[r²SCAN+rVV10] β-phase Si3N4(0001) with 6.0 NH2 and 6.0 NH per square nanometre and CO2 adsorbed on it, undissociated, 0.67 molecules/nm²: minimum nonbonded C(ads)···N(surf) distance = 3.02 Å, largest change in C–O bond distance upon adsorption = 0.003 Å